sinoite (N2OSi2), O-site F (F(O)), in its lowest form at each charge / DD-r²SCAN (remark: not checked against measurements) / transition level above valence band (+1/-1): 4.85 eV / pressure coefficient of the transition level's height above the valence band (+1/-1): -7 meV/GPa / pressure coefficient of the transition level's depth below the conduction band (+1/-1): 70 meV/GPa
θ-Al2O3 (space group C2/m, no. 12), H-Mg pair (H(i)–Mg(Al)), in its lowest form at each charge / HSE06 hybrid DFT (remark: the pair may not be bound; not checked against measurements) / transition level above valence band (0/-2): 4.98 eV / pressure coefficient of the transition level's height above the valence band (0/-2): 15 meV/GPa / pressure coefficient of the transition level's depth below the conduction band (0/-2): 31 meV/GPa
Al7BN8 (space group Cm, no. 8), Al-site Mg (Mg(Al)), an ordered alloy, on the 4b site with 4 N neighbours at a mean 1.90 Å / DD-RSH-CAM (remark: this method missed its lab check) / transition level above valence band (+3/+2): 0.33 eV / transition level below conduction band (+3/+2): 5.58 eV / transition level above valence band (+2/+1): 1.68 eV / transition level below conduction band (+2/+1): 4.24 eV / transition level above valence band (+1/-1): 1.80 eV / transition level below conduction band (+1/-1): 4.11 eV
C (space group Fd-3m), interstitial Mg / r²SCAN with HSE06 band edges (remark: the carriers may be the host's own; a lower state may be missing; an unsure finite-size correction; the host's gap may be too narrow) / transition level above valence band (+2/+1): 2.26 eV / transition level below conduction band (+2/+1): 3.04 eV
zincblende Ge0.5Si0.5, Si-site P (P(Si)) / DD-RSH-CAM (remark: a less sure level; this method missed its lab check) / transition level above valence band (+1/0): 1.00 eV / transition level below conduction band (+1/0): 0.00 eV
beta-Si3N4 (space group P63/m), Os on Si's site, net spin 1 μB at charge -5 and 0 μB at charge -6 / r2SCAN meta-GGA (remark: an unsure charge correction; this method missed its lab check) / transition level above valence band (-5/-6): 4.79 eV / transition level below conduction band (-5/-6): 0.20 eV
isolated In atom dissolved in sp²-bonded a-BN, mean over cells' lowest sites / PBEsol on r²SCAN geometries (remark: not checked against measurements; the glass is a bond-switching model; charge or spin leaves the guest in some cells; inside a band) / transition level above valence band (+2/+1): -0.73 eV
alpha-quartz O2Si, vacancy-Hf pair (V(O)–Hf(Si)), net spin 0 μB at charge +2 and 1 μB at charge +1, in a metastable form at charge +1 / HISS (remark: it has rearranged away from the named sites; one charge is never the lowest (negative U); an unsure charge correction; this method missed its lab check) / transition level above valence band (+2/+1): 5.31 eV / transition level below conduction band (+2/+1): 3.67 eV